crystal	system	functional	remark	r(Ni···C) of the scissile bond in the transition structure [Å]	net adsorbate charge at the transition state from Bader analysis [e]	zero-point energy contribution to the forward activation barrier [eV]
reaction Ni(iPr-dad)* → Ni* + iPr-dad* on Ni/Si-terminated NiSi(111)	iPr-dad: 1,4-diisopropyl-1,4-diazabutadiene	rev-vdW-DF2	the saddle has no imaginary mode on a rigid slab	3.42	-1.89	0.00